DFT results

Calculations on a neutral Sb vacancy (4-fold site) in LaPd2Sb2 (P4/nmm) (30-atom cell) with DFT (r2SCAN) yield a mean density of states in a window of roughly ±0.4 eV centred on E_F of 0.414 states/eV per atom.
With SCAN, we obtain for HfZrNb₂N₄ (Pmm2) a mean density of states in a window of roughly ±0.4 eV centred on E_F of 0.361 states/eV per atom.
With DFT (PBEsol), we obtain for a palladium atom occupying a ruthenium lattice site in RuNiSi₂ (P4/mmm) (1 in 8) a mean density of states in a window of roughly ±0.4 eV centred on E_F of 0.411 states/eV per atom.
Calculations on oP10-CrB₄ with DFT (PBEsol) yield a mean density of states in a window of roughly ±0.4 eV centred on E_F of 0.117 states/eV per atom.